* Al3PAs2 (I-4m2, tetragonal): PW91 hole effective mass (harmonic mean over directions) 0.267 m_e
* GeSi5 (Imm2, orthorhombic), at p = 6 GPa: PBEsol lattice constant a 3.795 Å, b 11.37 Å, lattice parameter c 5.359 Å, D_calc 3.059 g cm⁻³, mean nearest-neighbour (NN) spacing 2.313 Å, shortest Ge–neighbor distance in the first coordination shell 2.343 Å
* hexagonal diamond Si (P63/mmc, hexagonal): r²SCAN bulk modulus B0 97 GPa [expt.: Si (diamond, Fd-3m): bulk modulus 98.8 GPa]
* In3GaSe3S, sheet, -0.75% biaxial strain in its plane: LDA calculated Eg^dir 1.502 eV
* PdNi6Cu2Sn3 (P-3m1, trigonal), (0001) in-plane biaxial strain of -3%: PET-OMat-S (machine-learned potential) elastic strain energy 24.13 meV atom⁻¹, average in-plane stress (tensile positive) -9.689 GPa
* CdBeSeTe (Pmm2, orthorhombic): PBE0 calculated Eg^dir 2.428 eV
* Ca3WO6 (R-3, rhombohedral), (0001) in-plane biaxial strain of -2%: r²SCAN perpendicular strain ε⊥ along the (0001) normal 2.137 %
* B6P5N (Cm, monoclinic), sheared by +4.5% between the [100] and [010] axes: GFN1-xTB (tight binding) hole effective mass (harmonic mean over directions) 0.312 m_e, elastic strain energy 10.92 meV atom⁻¹, stress in shear 7.202 GPa
* ordered GaP0.25As0.75 (Pmm2, orthorhombic): r²SCAN Hill shear modulus 50.78 GPa, isotropic Young's modulus in the Voigt–Reuss–Hill (VRH) scheme 124.8 GPa, Poisson's ratio νH in the Hill approximation 0.228, empirical Vickers hardness estimate 7.668 GPa, polycrystalline longitudinal elastic wave velocity vl 5.360 km s⁻¹
* In7Bi (P-6m2, hexagonal): PBEsol calculated bandgap 0.00 eV
* ordered Mg0.5Cd0.5Te (I-42d, tetragonal), uniaxial strain ∥ [001]: +2%: PBE calculated Eg^dir 1.404 eV
* monoclinic Nb6C5 (C2/m, monoclinic), (001) in-plane biaxial strain of -1.2%: SevenNet-l3i5 (machine-learned potential) elastic strain energy 4.044 meV atom⁻¹, average in-plane stress (tensile positive) -4.364 GPa